DFT results

1. Ir(111) surface with a (2×2) overlayer of O in fcc hollows at 0.25 ML coverage, band of the C-H stretch of CH bonded to two C and Ru (the higher in wavenumber of 2 such; 7 modes per cell) at the reacting site after the step Ru(EtCp)2 → C14H17Ru* + H* (Ru(EtCp)2 dissociates at a C-H bond of an ethyl's CH3), 1.0 nm² cell: GGA-PBEsol (remark: the product may have lower forms) avg. bond length (stretching bonds) 1.091 Å
2. β-phase Si3N4 (0001) surface with areal densities of 6.0 OH/nm² and 6.0 NH/nm², band of the symmetric Hf-N stretch of N bonded to two C and Hf (mixed with the rock of CH3 bonded to N; symmetric N-C stretch of CH3 bonded to N; one mode per cell) at the reacting site after the step O-H* + Hf(NMe2)4 → O-Hf(NMe2)3* + HNMe2, 1.5 nm² cell: rev-vdW-DF2 (remark: the product may have lower forms) avg. bond length (stretching bonds) 2.022 Å
3. amorphous InGaZnO4 with 6.9 OH per nm², band of the O-H stretch of OH bonded to Ga (one mode per cell) at the reacting site before the step O-H* + Si(OEt)4 → O-Si(OEt)3* + EtOH, 1.2 nm² cell: r²SCAN+rVV10 (remark: one small patch, and a learned potential made the glass) avg. bond length (stretching bonds) 0.961 Å, Cartesian spring constant between the bonded atoms along the internuclear axis 50.2 eV/Å²
4. OH-terminated amorphous SiO2 (4.1 OH nm⁻²), band of the O-C stretch of CH2 bonded to C and O (mixed with the C-C stretch of CH3 bonded to C; one mode per cell) at the reacting site after the step O-H* + SiMe3(OEt) → O-SiMe2(OEt)* + CH4, 1.5 nm² cell: GGA-PBEsol (remark: one small patch, and a learned potential made the glass; the product may have lower forms) avg. bond length (stretching bonds) 1.445 Å
5. adsorbate-free α-Al2O3(0001), band of the antisymmetric Al-O stretch of O bonded to three Al and Hf (mixed with the symmetric Hf-O stretch of O bonded to three Al and Hf; Al-O stretch of O bonded to three Al and Hf; the higher in wavenumber of 2 such; one mode per cell) at the reacting site before the step HfCl3* → HfCl2* + Cl* (earlier: HfCl4 dissociates at its bond to Cl), 1.4 nm² cell: rev-vdW-DF2 (remark: other bonds also changed, which the equation doesn't show) avg. bond length (stretching bonds) 1.815 Å
6. NH2/H-terminated AlN(10-10) (one NH2 on each surface Al, one H on each surface N), band of the Al-N stretch of NH2 bonded to Al (mixed with the rock of NH2 bonded to Al; motion of the slab's own bonds; 4 modes per cell) at the reacting site before the step N-H* + Hf(NEtMe)4 → N-Hf(NEtMe)3* + HNEtMe, 0.9 nm² cell: GGA-PBEsol avg. bond length (stretching bonds) 1.843 Å
7. bare (111) facet of Cu2O, band of the Cu-O stretch of O bonded to three Cu and Hf (mixed with the antisymmetric Hf-O stretch of O bonded to three Cu and Hf; the lower in wavenumber of 2 such; one mode per cell) at the reacting site after the step HfCl4 → HfCl3* + Cl*, 1.2 nm² cell: r²SCAN+rVV10 (remark: another termination may be more stable; the product may have lower forms) avg. bond length (stretching bonds) 1.907 Å, Cartesian spring constant between the bonded atoms along the internuclear axis 7.7 eV/Å², band composition (share of the assigned motion) 51 %
8. Rh(111) with no preadsorbed species, band of the Rh-C stretch of CH2 bonded to C and Rh (one mode per cell) at the reacting site after the step ZnEt2 → ZnEt* + Et*, 1.0 nm² cell: r²SCAN+rVV10 (remark: the product may have lower forms) avg. bond length (stretching bonds) 2.083 Å, Cartesian spring constant between the bonded atoms along the internuclear axis 6.9 eV/Å²
9. Mo(110) with no preadsorbed species, band of the C-H stretch of CH3 bonded to Mo and Si (the higher in wavenumber of 2 such; 2 modes per cell) at the reacting site after the step SiMe3(NMe2) → SiMe3* + NMe2*, 1.1 nm² cell: rev-vdW-DF2 (remark: the product may have lower forms) avg. bond length (stretching bonds) 1.103 Å
10. (110) face of zinc-blende ZnS covered with one H2S per outermost zinc atom, with one in three molecules dissociated into SH and H, band of the less bonded S-H stretch of hydrogen-bonded SH2 bonded to Zn (the lower in wavenumber of 2 such; one mode per cell) at the reacting site after the step S-H* + SiMe3(NMe2) → S-SiMe3* + HNMe2, 1.2 nm² cell: r²SCAN+rVV10 (remark: the product may have lower forms) avg. bond length (stretching bonds) 1.365 Å, Cartesian spring constant between the bonded atoms along the internuclear axis 20.2 eV/Å², HB length (H...S) 2.34 Å
11. W(110) with no preadsorbed species, band of the antisymmetric W-C stretch of C bonded to O and three W (mixed with the symmetric W-O stretch of O bonded to C and two W; the higher in wavenumber of 2 such; one mode per cell) at the reacting site after the step Mo(CO)6 → Mo(CO)5* + CO*, 1.1 nm² cell: GGA-PBEsol (remark: the product may have lower forms) avg. bond length (stretching bonds) 2.119 Å
12. Ru(0001) with no preadsorbed species, band of the symmetric C-H stretch of CH3 bonded to C (one mode per cell) at the reacting site after the step AlMe2(OiPr) → AlMe(OiPr)* + Me*, 1.0 nm² cell: GGA-PBEsol (remark: the product may have lower forms) avg. bond length (stretching bonds) 1.103 Å
13. (2×1)-reconstructed Ge(100) surface with each dimer capped by one OH and one H and all OH on the same side of the row, band of the Ge-O stretch of O bonded to Ge and Hf (mixed with the Hf-O stretch of O bonded to Ge and Hf; the lower in wavenumber of 2 such; one mode per cell) at the reacting site after the step O-H* + Hf(NMe2)4 → O-Hf(NMe2)3* + HNMe2, 1.3 nm² cell: rev-vdW-DF2 (remark: the product may have lower forms) avg. bond length (stretching bonds) 1.786 Å
14. hydroxyl-terminated hexagonal La2O3(0001) with a surface OH density of 10.0 nm⁻², band of the O-H stretch of OH bonded to three La (3 modes per cell) at the reacting site before the step O-H* + HfCl4 → O-HfCl3* + HCl, 1.2 nm² cell: r²SCAN+rVV10 (remark: one of several forms of this termination) avg. bond length (stretching bonds) 0.961 Å, Cartesian spring constant between the bonded atoms along the internuclear axis 50.3 eV/Å²
15. otherwise H-covered Si(001)-2×1, band of the Si-H stretch of SiH bonded to three Si (one mode per cell) at the reacting site after the step Ge2H6(g) → Ge2H5* + H* (at the two atoms of one dimer (bare Si and bare Si)), 2.4 nm² cell: rev-vdW-DF2 (remark: the product may have lower forms) avg. bond length (stretching bonds) 1.506 Å